Calculated properties

r2SCAN molecular dynamics gives the recoil ejection of Hf from the surface of Br-modified a-HfO2 (O → 2 Br, 2.5 per nm²), initially bare (kick along the outward normal to the Hf atom, which has 3 Hf-O and 4 Hf-Br bonds to the surface and lies 1.62 Å below the highest atom, 1.19 nm² cell at 0 K, one trajectory after a recoil of 12.24 eV, the departing fragment being the kicked atoms with any ligands that hung on them, less any that have broken away) (remark: may be off, as the trajectory didn't conserve energy well; a learned potential made the glass) a fragment rise at 335.92 fs of 3.51 Å, a fragment rise at 434.92 fs of 4.00 Å, a fragment rise at 710.91 fs of 4.50 Å and a fragment rise at 848.9 fs of 5.01 Å.